Calculated properties

According to r2SCAN molecular dynamics, one impact of a neutral 15 eV He atom on clean W(100) (0° off-normal, 0 K slab, initial line of flight 1.19 Å from W in the top layer and 1.11 Å from W at z = 1.5 Å, depth z positive into the slab from the outermost host atom) (remark: one trajectory, not a mean) has an instantaneous penetration depth of the projectile at 0.5 fs of -3.27 Å, an instantaneous penetration depth of the projectile at 2.9 fs of -2.62 Å, an instantaneous penetration depth of the projectile at 5.3 fs of -1.97 Å, an instantaneous penetration depth of the projectile at 7.8 fs of -1.32 Å, an instantaneous penetration depth of the projectile at 10.4 fs of -0.68 Å and an instantaneous penetration depth of the projectile at 13.5 fs of -0.11 Å. At the r2SCAN molecular dynamics level, one impact of a neutral 5 eV H atom on F-passivated 2×1 Si(100) surface with each dimer atom capped by a single F (incident along the normal, on a line that passes 1.31 Å from Si 2.5 Å below the top and 0.63 Å from Si 3.9 Å below the top, slab at 0 K, depths below the host's highest atom, negative above it) (remark: one trajectory, not a mean) shows an instantaneous penetration depth of the projectile at 0.3 fs of -3.48 Å, an instantaneous penetration depth of the projectile at 2.3 fs of -2.85 Å, an instantaneous penetration depth of the projectile at 4.4 fs of -2.22 Å, an instantaneous penetration depth of the projectile at 6.4 fs of -1.59 Å, an instantaneous penetration depth of the projectile at 8.5 fs of -0.96 Å and an instantaneous penetration depth of the projectile at 10.5 fs of -0.33 Å. According to r2SCAN molecular dynamics, one impact of a neutral 6.8 eV Xe atom on clean Pt(111) (target at 0 K, bombarded at 30° to the normal, line of incidence 1.76 and 1.02 Å from two Pt atoms in the top surface plane, depth zero at the highest host atom, negative on the vacuum side) (remark: one trajectory, not a mean) has an instantaneous penetration depth of the projectile at 113.7 fs of -1.75 Å, an instantaneous penetration depth of the projectile at 149.7 fs of -1.84 Å, an instantaneous penetration depth of the projectile at 215.7 fs of -2.69 Å, an instantaneous penetration depth of the projectile at 245.7 fs of -3.12 Å, an instantaneous penetration depth of the projectile at 275.7 fs of -3.54 Å and an instantaneous penetration depth of the projectile at 335.7 fs of -4.38 Å.